First-principles data

Q: What does LDA give for Al4P3As (space group Amm2)?
A: The transverse speed of sound in a polycrystal is 4.135 km/s and the elastic Debye temperature is 499.7 K.